First-principles data

| Compound | Symmetry | Theory | Density of states at the Fermi energy [per eV per atom] |
|---|---|---|---|
| FeNi4Zn | C2/m | r2SCAN | 0.89 |
| Ca4PtBiO | I4mm | r2SCAN+rVV10 | 0.39 |
| Ti5Cr | Cmmm | r2SCAN | 0.84 |
| Ca2PdZn5 | Cmcm | r2SCAN | 0.42 |
| PbMnO3 | P2/c | r2SCAN+U+rVV10 | 0.11 |
| VPt9In2 | P4/mmm | r2SCAN | 0.66 |
| SrZn3Sn2 | C2/m | r2SCAN | 0.26 |
| CaRh2Al9 | P6/mmm | r2SCAN | 0.13 |
| MnFeCoSb | F-43m | r2SCAN | 0.47 |
| Zr8Al | I4/mmm | r2SCAN | 0.92 |
| V4Mo3Pt | P4/mmm | r2SCAN | 0.65 |
| CaAg4Al6 | P-6m2 | r2SCAN | 0.32 |
| RhIrCuSn | F-43m | r2SCAN | 0.35 |
| Ti2SiP3 | P-4m2 | r2SCAN | 0.26 |
| Hf6VIr5 | Cmmm | r2SCAN | 0.58 |
| La2Ru2Cu | C2/c | r2SCAN | 0.58 |
| BaAg6Bi2 | P4/mmm | r2SCAN+rVV10 | 0.32 |
| La8CoRh2Pt | P2/m | r2SCAN | 0.77 |
| Mn2AuN | P63/mmc | r2SCAN | 0.37 |
| Pu2I5 | C2/c | r2SCAN+U | 1.15 |
| Hf2CoRh | P4/mmm | r2SCAN | 0.54 |
| HfNbC2 | P4/mmm | r2SCAN | 0.29 |
| Hf8In | I4/mmm | r2SCAN | 0.84 |
| Ca2Ni2In | Cmmm | r2SCAN | 0.64 |
| Ti6VIn | R-3m | r2SCAN | 0.71 |
| ScPd3Au2 | Cmmm | r2SCAN | 0.31 |
| Au5ZnIn | Cmcm | r2SCAN | 0.25 |
| Sr7Sb3N2 | I4/mmm | r2SCAN+rVV10 | 0.36 |
| Ta2FeAl3 | P63/mmc | r2SCAN | 0.36 |
| ZrFeAs2 | P4/nmm | r2SCAN | 0.44 |
| SrPd2GaSb | P4/nmm | r2SCAN | 0.59 |
| Sc4ZnIn3 | P4/mmm | r2SCAN | 0.45 |